r2SCAN+rVV10 predicts that ZnCu2GeTe2S2 [Fmm2] has a shear modulus of 29 GPa and a Young modulus of 77 GPa.
r²SCAN gives ZnCs2I4 [Pnma] a shear modulus of 3 GPa and a Young modulus of 9 GPa.
r²SCAN gives Co3Ge2Si [P1] a shear modulus of 99 GPa and a Young modulus of 254 GPa.
r²SCAN gives AlAu3Cu4 [Immm] a shear modulus of 45 GPa and a Young modulus of 123 GPa.
r2SCAN+U predicts that Ti2In2O7 [Fd-3m] has a shear modulus of 70.1 GPa and a Young modulus of 189 GPa.
r²SCAN gives ZnCd4O5 [I-4] a shear modulus of 19 GPa and a Young modulus of 55 GPa.
r²SCAN predicts that Co3InN [Pm-3m] has a shear modulus of 106 GPa and a Young modulus of 272 GPa.
r²SCAN gives CaAl2SiN4 [I-42m] a shear modulus of 85 GPa and a Young modulus of 217 GPa.
r²SCAN predicts that SrLi2SiO4 [I-42m] has a shear modulus of 56 GPa and a Young modulus of 142 GPa.
r²SCAN gives MgAlO4B [Ccc2] a shear modulus of 40 GPa and a Young modulus of 105 GPa.
r2SCAN+rVV10 predicts that AlLa3S6 [Cmc21] has a shear modulus of 25 GPa and a Young modulus of 66 GPa.
r²SCAN predicts that Tb5As4S [I4/m] has a shear modulus of 60 GPa and a Young modulus of 146 GPa.
r2SCAN+U predicts that Cr8O21 [P1] has a shear modulus of 17 GPa and a Young modulus of 41 GPa.
r²SCAN predicts that Mg3Ga2S6 [R-3m] has a shear modulus of 24 GPa and a Young modulus of 58 GPa.
r2SCAN+rVV10 gives TaAgCs2S4 [Fddd] a shear modulus of 8 GPa and a Young modulus of 20 GPa.
r2SCAN+rVV10 predicts that MgK6O4 [P63mc] has a shear modulus of 21 GPa and a Young modulus of 54 GPa.
r²SCAN gives TiKPSe5 [C2/m] a shear modulus of 7 GPa and a Young modulus of 18 GPa.
r²SCAN gives In2CaP2 [P63/mmc] a shear modulus of 40 GPa and a Young modulus of 98 GPa.
r²SCAN predicts that Ta5Sr2O9 [P4/mmm] has a shear modulus of 120 GPa and a Young modulus of 304 GPa.
r2SCAN+rVV10 predicts that Bi3In3Y10 [P-62m] has a shear modulus of 43 GPa and a Young modulus of 106 GPa.
r2SCAN+rVV10 predicts that Sn5Te6 [C2/m] has a shear modulus of 17 GPa and a Young modulus of 45 GPa.
r2SCAN+U gives FeY3O6 [R-3] a shear modulus of 64.3 GPa and a Young modulus of 170 GPa.
r²SCAN gives InZn3CuS5 [P1] a shear modulus of 32 GPa and a Young modulus of 84 GPa.
r²SCAN gives ZnLi2GeO4 [Pc] a shear modulus of 45 GPa and a Young modulus of 117 GPa.
r²SCAN gives BiZrMg [P4/nmm] a shear modulus of 23 GPa and a Young modulus of 63 GPa.
r²SCAN predicts that Mo2Er2C3 [C2/m] has a shear modulus of 112 GPa and a Young modulus of 275 GPa.
r2SCAN+D4 gives P4S3 [Pnma] a shear modulus of 5 GPa and a Young modulus of 12 GPa.
r²SCAN predicts that alpha-MoNiO4 has a shear modulus of 54 GPa and a Young modulus of 143 GPa.
r²SCAN gives BePbGeO4 [Cm] a shear modulus of 30 GPa and a Young modulus of 81 GPa.
GGA-PBEsol predicts that Ti2S [Pnnm] has a shear modulus of 95 GPa and a Young modulus of 239 GPa.
r²SCAN gives Pb4TiO6 [Cc] a shear modulus of 16 GPa and a Young modulus of 41 GPa.
r²SCAN predicts that K2PtAs [Cmcm] has a shear modulus of 14 GPa and a Young modulus of 37 GPa.